DFT results

formula	system	method	remark	energy barrier for polarization reversal [meV per formula unit]	energy of the polarization-reversed state with respect to the starting state, for a fixed dopant arrangement [meV per formula unit]	Ps = ΔP/2 along the c axis [μC cm⁻²]
Be-Ge co-doped wurtzite GaN with 12.5% Be and 12.5% Ge on the cation sites	stress-free, one Ga36Be6Ge6N48 SQS, homogeneous ferroelectric reversal along the path through the layered-hexagonal nonpolar reference	r2SCAN	not checked against measurements	460.8	0.7	137.5
polar orthorhombic (Pca21) ZrO2 with Sc on 6.25% of the cation sites and V on 6.25% of the cation sites	zero external stress, single Zr28Sc2V2O64 SQS cell, concerted ferroelectric switching by O migration across the cation layers via Pbcm	r2SCAN+rVV10	not checked against measurements	107.3	3.2	79.3